## V4O9 (C2/m)
r2SCAN+U results
average net Bader charge per V atom: 2.24 e
average net Bader charge per O atom: -1.00 e

## CsRbSrI4 (I4mm)
r2SCAN+rVV10 results
mean Cs Bader volume: 44.3 Å³
mean Rb Bader volume: 34.3 Å³
mean Sr Bader volume: 19.1 Å³
mean I Bader volume: 60.8 Å³

## Fr2NpO2Br4 (P2_1/c)
r2SCAN+U results
unsigned on-site spin magnetic moment (Np, w/ SOC): 0.77 μ_B

## Mg2PdSi2 (C2/m)
r2SCAN meta-GGA results
plasma frequency ω_p: 4.55 eV
root-mean-square Fermi velocity: 7.31 ×10⁵ m/s
ρ_0λ product: 18.4 ×10⁻¹⁶ Ω m²
lowest free-carrier plasma energy: 3.57 eV
maximum plasma energy ħω_p: 5.46 eV
product of bulk resistivity and mean free path (ρ_0λ) along the optimal axis: 13.5 ×10⁻¹⁶ Ω m²

## MgAl2 (P6_3/mmc)
r2SCAN meta-GGA results
real part of the dielectric function at 633 nm: -38
ε″(633 nm): 25

## Hf4Zn (I4/mmm)
r2SCAN meta-GGA results
C_abs/V of a small sphere in water (400–700 nm): 16 μm²/μm³
C_abs/V of a small sphere in water (700–1350 nm): 5.5 μm²/μm³

## TlMnNpS4 (P2_1/m)
r2SCAN meta-GGA results
average volume per atom: 24.4 Å3/atom

## CoRuAlSi (Pmmm)
HSE06 hybrid DFT results
maximum absolute site-projected moment within Co spheres: 1.21 μ_B